Pd(O2)Cl2 in P-1 | HSE06 | theoretical minimum direct band gap: 2.89 eV
AlCrCl6 in C2 | r2SCAN+U+rVV10 | opposite-spin valence band edge below the VBM: 0.33 eV | absolute difference between majority- and minority-spin CBM energies: 1.09 eV
V12Ge3Sb in Pmmm | r2SCAN | total spin moment M_spin with spin–orbit coupling (SOC): 0.60 μB per formula unit
Mn3GeO6 in R3 | r2SCAN+U | minimum germanium–oxygen bond distance d_min: 1.88 angstrom | minimum manganese–oxygen bond distance d_min: 1.90 angstrom
La8AuZn2 in C2/m | r2SCAN | bare plasma frequency ωpl: 2.32 eV | root mean square (RMS) electron velocity on the Fermi surface: 2.79 ×10⁵ m/s | product of resistivity and mean free path: 27.3 ×10⁻¹⁶ Ω m² | ωp,min: 2.03 eV | maximum plasma energy ħω_p: 2.56 eV | product of resistivity and electron mean free path along the most favourable axis: 22.5 ×10⁻¹⁶ Ω m²
RuCu2Zn8 in C2/m | r2SCAN | density of states at the Fermi energy: 0.26 per eV per atom
Sc3AsSe2 in C2/m | r2SCAN | average Bader charge of Sc: 1.62 e | average Bader charge of As: -1.90 e | average Bader charge of Se: -1.48 e
Tl2PtAs2S6 in P-3 | r2SCAN+rVV10 | occupied As 4s band centre relative to the VBM: -10.90 eV | As 4p electron count per atom (filled states): 2.8 | S 3p electron count per atom (filled states): 4.4 | occupied S 3p band centre relative to the VBM: -2.98 eV
BaCrSeO6 in C2 | r2SCAN | atomic volume: 13.8 Å³/atom
Ac(CN2)I in P2_1/m | r2SCAN shifted to the HSE06 gap | zero-frequency electronic refractive index: 2.19 | high-frequency dielectric constant ε∞: 4.80 | refractive index at 589 nm: 2.26 | Δn(λ → ∞): 0.435 | optical anisotropy Δn (589 nm): 0.488 | Abbe value: 23
Sc5TiZn6 in Cmmm | r2SCAN | Vzz at the Ti nucleus: -0.61 ×10²¹ V/m² | ηQ(Ti): 0.19 | size of the Ti NMR quadrupolar coupling CQ: 3.63 MHz | highest ν_NQR(Ti): 0.775 MHz
Sc8SiAs3Te4 in R-3m | r2SCAN | Im ε_inter at ħω = 3 eV: 9.4 | Im ε_inter at ħω = 5 eV: 8.7
Rb2LiDyBr6 in Fm-3m | r2SCAN+rVV10 | minimum lithium–bromine bond distance d_min: 2.67 angstrom | minimum dysprosium–bromine bond distance d_min: 2.76 angstrom | minimum rubidium–bromine bond distance d_min: 3.84 angstrom
Mn3Pt in P-4m2 | r2SCAN | largest spin magnetic moment in an atom-centered sphere: 3.86 μ_B [measured: Mn3Pt (phase not stated): ordered moment 3 μB (for Mn, 77 K, atomically ordered)]
Mg2CuZn3 in R-3m | r2SCAN | absorption cross section per particle volume (C_abs/V) for a small sphere immersed in water, 400 to 700 nm: 8.8 μm²/μm³ | absorption cross section per particle volume (C_abs/V) for a small sphere immersed in water, 700 to 1350 nm: 2.7 μm²/μm³
LaOs4Sb12 in Im-3 | r2SCAN | atomic volume: 24.2 Å³/atom